Simulation summary

Within PBE0-D3(BJ)//ωB97X-D3(BJ), the gas-phase ion-pair formation e⁻ + Zr(NEtMe)3 → Zr(NEtMe)2⁺ (rearranged) + NEtMe⁻ + e⁻ (remark: not checked against measurements) is found to have a minimum energy thermochemically required for the reaction at 0 K of 8.24 eV.

Within ωB97M-V//ωB97X-D3(BJ), the gas-phase dissociative electron attachment e⁻ + CoCl2(OMe2) → CoCl(OMe2) + Cl⁻ (remark: not checked against measurements) is found to have a minimum energy thermochemically required for the reaction at 0 K of 0.21 eV.

the gas-phase dissociative ionization e⁻ + MoO2Cl2(NHMe2) → MoO2Cl(NHMe2) + Cl⁺ + 2 e⁻ was studied in B2GP-PLYP-D3(BJ)//ωB97X-D3(BJ) (remark: not checked against measurements), where its minimum energy thermochemically required for the reaction at 0 K equals 16.47 eV.

Within r2SCAN-D4//ωB97X-D3(BJ), the reaction Hf(SH)<sub>2</sub>(g) + e⁻ → Hf(SH)(g) + SH⁻(g) (remark: not checked against measurements) is found to have a minimum energy thermochemically required for the reaction at 0 K of 1.93 eV.

electron-impact ion-pair formation from gas-phase HfCl<sub>2</sub>(OH) yielding HfCl<sub>2</sub>⁺ and OH⁻ was studied in r2SCAN-D4//ωB97X-D3(BJ) (remark: not checked against measurements), where its minimum energy thermochemically required for the reaction at 0 K equals 11.55 eV.

the gas-phase dissociative ionization e⁻ + WH2Cl3 → WH2Cl2⁺ + Cl + 2 e⁻ was studied in r2SCAN-D4//ωB97X-D3(BJ) (remark: not checked against measurements; a structure keeps a stray imaginary mode), where its minimum energy thermochemically required for the reaction at 0 K equals 11.80 eV.

the gas-phase dissociative electron attachment e⁻ + Mo(NtBu)Me2 → Mo(NtBu)Me⁻ + CH3 was studied in B2GP-PLYP-D3(BJ)//ωB97X-D3(BJ) (remark: not checked against measurements; spin-contaminated), where its minimum energy thermochemically required for the reaction at 0 K equals 1.81 eV.

Within B2GP-PLYP-D3(BJ)//ωB97X-D3(BJ), the gas-phase dissociative electron attachment e⁻ + Mo(NtBu)2Br → Mo(NtBu)2 + Br⁻ (remark: not checked against measurements; spin-contaminated; a ground state's spin is unsure) is found to have a minimum energy thermochemically required for the reaction at 0 K of 1.03 eV.

Within PBE0-D3(BJ)//ωB97X-D3(BJ), the HfOI⁻ + I dissociation channel of electron attachment to an isolated HfOI<sub>2</sub> molecule (remark: not checked against measurements) is found to have a minimum energy thermochemically required for the reaction at 0 K of 1.71 eV.

the gas-phase dissociative ionization e⁻ + HfH(NMe2) → Hf(NMe2)⁺ + H + 2 e⁻ was studied in B2GP-PLYP-D3(BJ)//ωB97X-D3(BJ) (remark: not checked against measurements; the spin-orbit correction may lower a closed shell slightly too much), where its minimum energy thermochemically required for the reaction at 0 K equals 8.64 eV.

the gas-phase ion-pair formation e⁻ + Pd(allyl)(NH2) → Pd(NH2)⁻ + allyl⁺ + e⁻ was studied in CCSD(T)//ωB97X-D3(BJ) (remark: not checked against measurements), where its minimum energy thermochemically required for the reaction at 0 K equals 9.75 eV.

dissociative ionization of gaseous GaFI into GaF + I⁺ + 2 e⁻ by electron impact was studied in ωB97M-V//ωB97X-D3(BJ) (remark: not checked against measurements), where its minimum energy thermochemically required for the reaction at 0 K equals 10.93 eV.

Within r2SCAN-D4//ωB97X-D3(BJ), the formation of the WS<sub>2</sub>⁺/S⁻ ion pair in electron collisions with free WS<sub>3</sub> molecules (remark: not checked against measurements) is found to have a minimum energy thermochemically required for the reaction at 0 K of 10.81 eV.

the gas-phase dissociative electron attachment e⁻ + Ta(O)Me2 → TaMe2 + O⁻ was studied in B2GP-PLYP-D3(BJ)//ωB97X-D3(BJ) (remark: not checked against measurements; spin-contaminated), where its minimum energy thermochemically required for the reaction at 0 K equals 7.09 eV.

dissociative electron attachment to gas-phase AlHF<sub>2</sub> yielding H⁻ and AlF<sub>2</sub> was studied in CCSD(T)//ωB97X-D3(BJ) (remark: not checked against measurements), where its minimum energy thermochemically required for the reaction at 0 K equals 2.94 eV.

Within ωB97M-V//ωB97X-D3(BJ), the gas-phase dissociative ionization e⁻ + AlH2(nBu) → AlH2 + nBu⁺ (rearranged) + 2 e⁻ (remark: not checked against measurements) is found to have a minimum energy thermochemically required for the reaction at 0 K of 10.36 eV.